{"compound": "Ba3Pb5O8", "space_group": "I4mm", "method": "DFT-LDA", "remark": "doubtful: it relaxed to a cell whose proportions differ from the given one's by over 8%", "calculated Eg [eV]": 1.64}